Computed values

crystal; symmetry; system; functional; remark; result
B2NP; R3m; (11-20) surface, 8.7 Å film; LAK; -; ionization energy 5.07 eV
ordered In0.5Ga0.5ScO3; R3, No. 146; -; DFT-PBE; -; "density 5.216 g/cm³; mean distance to the nearest neighbour 2.038 Å; lattice constant a 5.330 Å; lattice constant c 14.38 Å; mean distance from Sc to its 6 nearest neighbours 2.143 Å"
Ta3SeS3; Cm; -; DFT-r2SCAN; -; density of states within about 0.4 eV of the Fermi level 0.414 states/eV per atom
ordered W0.5Mo0.5S2; Pm, No. 6; sheet, 2-layer; PBE+D3(BJ); doubtful; ionization energy 5.37 eV
ordered TiSi0.5Ge0.5; P2/m, No. 10; neutral Si antisite on the Ge site, 24-atom supercell; DFT (LDA); -; density of states within about 0.4 eV of the Fermi level 0.666 states/eV per atom
Sc4AlGaN6; Cmmm, No. 65; -; PET-OMat-S (machine-learned potential); -; "transverse speed of sound in a polycrystal 5.530 km/s; elastic Debye temperature 821.2 K"
In5GaTe2Se4; -; sheet; HSE06@PBE; doubtful; ionization energy 5.93 eV
PbSnSeTe; R3m; Bi substituting for Sn, 1 in 7; DFT-PBE; -; "lattice constant a 4.468 Å; lattice constant c 22.20 Å; mean distance from the doped site to its 6 nearest neighbours 3.103 Å"
rutile VO2; -; (100) face, 9.2 Å slab; DFT-PBE; -; "mean distance to the nearest neighbour 1.843 Å; distance between the film's outermost nuclei 8.850 Å; shortest distance between two atoms 1.756 Å"
Sb3AlGa2P2As4; Cm, No. 8; -; DFT-PBEsol; -; volume 23.5 Å³ per atom
ordered Cd0.2Hg0.4Zn0.4Te; Imm2, No. 44; (010) face, 4.5 Å slab; DFT-PBEsol; -; electron affinity 3.56 eV
Li2CdSn; Fm-3m; -; DFT-PBE; -; volume 19.1 Å³ per atom
GeAsSe; Pnna, No. 52; sheet, 3-layer; DFT-HSE06; -; ionization energy 6.09 eV
theta-Al2O3; -; (001) face, 16.5 Å slab; DFT (LDA); -; ionization energy 6.87 eV
TiWO5; Pmn21, No. 31; (100) face, 3.8 Å slab; DFT (LDA); doubtful: it includes the strain energy of another functional's geometry; surface energy 0.71 J/m²
NbWMo2S8; Pmm2, No. 25; -; vdW-DF-C09; -; density of states within about 0.4 eV of the Fermi level 0.301 states/eV per atom